| Compound | System | Functional | Remark | Result |
|---|---|---|---|---|
| Ga atom migration along the coincidence-matched Cu(111)/TiN(111) heterointerface with N-terminated TiN | matched at 4:3 surface cells, rotated by 30°, TiN strained by -2.4% and -2.4% | r2SCAN meta-GGA | this method missed its lab check; an idealized interface | activation energy Q for diffusion parallel to [-101], incl. any defect formation 0.86 eV; activation energy Q for diffusion parallel to [1-21], incl. any defect formation 0.86 eV; minimum activation energy over directions, referenced to bulk diffusion -1.01 eV; Q_gb,min − Q_bulk + E_seg -0.99 eV |
| C diffusion along the coincident-site Cu(111)/Al2O3(0001) heterointerface (Al-terminated α-Al2O3) | matched at 13:4 surface cells, rotated by 13.9°, Al2O3 strained by -4.2% and -4.2% | DFT (PBEsol) | the same calculation in r2SCAN missed its lab check; an idealized interface; the cell's two interfaces act on each other across the thin layer | activation energy Q for diffusion parallel to [-101], incl. any defect formation 0.64 eV; activation energy Q for diffusion parallel to [1-21], incl. any defect formation 0.64 eV |
| Cu diffusion along the Σ19 (331)[1-10] symmetric tilt grain boundary in fcc Al | - | RPBE | the same calculation in r2SCAN missed its lab check | activation energy Q for diffusion parallel to [1-10], incl. any defect formation 0.18 eV; activation energy Q for diffusion parallel to [11-6], incl. any defect formation 1.05 eV; minimum activation energy over directions, referenced to bulk diffusion -0.96 eV; Q_gb,min − Q_bulk + E_seg -1.25 eV |
| Ti diffusion along the coincidence interface of Ru(0001) with Ta-terminated WC-type TaN(0001) | matched at 16:13 surface cells, rotated by 13.9°, TaN strained by 2.2% and 2.2% | DFT (PBEsol) | the same calculation in r2SCAN missed its lab check; an idealized interface | activation energy Q for diffusion parallel to [2-1-10], incl. any defect formation 3.96 eV; activation energy Q for diffusion parallel to [01-10], incl. any defect formation 3.96 eV; minimum activation energy over directions, referenced to bulk diffusion -1.37 eV; Q_gb,min − Q_bulk + E_seg -1.58 eV |